According to HSE, lutetium at the hafnium position (LuHf) in o-HfO2 (space group #29) (charge 0, spin 1/2, about C1 symmetry, nucleus: Lu with 7 O at 2.13 to 2.43 Å, part of the defect, 4.66 Å from the atom with the most spin) (remark: a lower, rearranged state exists; the defect's images may have set the spin's place; the electron may be partly the host's own; the isotropic part lacks core polarization) has an isotropic ¹⁷⁵Lu hyperfine coupling a of -1.79 MHz and an anisotropic ¹⁷⁵Lu hyperfine constant b (A∥ = a + 2b) of 9.03 MHz.